We ran r2SCAN+rVV10 on TaCI (space group Pmmn) and found that its mean atomic volume is 23 Å³/atom. We ran PBE on TmAu3 (space group P63/mmc) and found that its mass density is 15.94 g cm⁻³, its decomposition energy (negative if stable) is 42 meV atom⁻¹ and its density of states at the Fermi level is 0.39 per eV per atom. We ran PBE on tetragonal Mn3Ge (space group I4/mmm) and found that its mass density is 7.96 g cm⁻³, its decomposition energy (negative if stable) is -46 meV atom⁻¹, its cohesive energy per atom is 3.98 eV per atom and its density of states at the Fermi level is 0.57 per eV per atom. When MnZn2As2 (space group I-42m) is calculated with r2SCAN+rVV10, the mass density is 5.56 g cm⁻³, the decomposition energy (negative if stable) is 42 meV atom⁻¹, the cohesive energy per atom is 2.83 eV per atom and the density of states at the Fermi level is 0.00 per eV per atom. When WMoO3N (space group Pc) is calculated with r2SCAN, the formation energy is -1.6 eV per atom. When RbFeBeAs2 (space group P42/mmc) is calculated with r2SCAN+rVV10, the magnetic moment is 0.0 μB per atom. When SrNi3O6 (space group C2/m) is calculated with r2SCAN, the formation energy is -1.5 eV per atom. We ran r2SCAN on CoNiGe (space group P63/mmc) (no spin) and found that its formation energy is 0.0 eV per atom. We ran r2SCAN+rVV10 on nickel dioxide (space group P63mc) and found that its mass density is 5.21 g cm⁻³ and its cohesive energy per atom is 4.47 eV per atom. We ran r2SCAN on MnIr2Al4 (space group R-3m) and found that its magnetic moment is 0.5 μB per atom. When Nb2Be3Al (space group R-3m) is calculated with r2SCAN, the mean atomic volume is 13 Å³/atom. We ran HSEsol on LuCu2ScS4 (space group P2/m) and found that its mean atomic volume is 19 Å³/atom.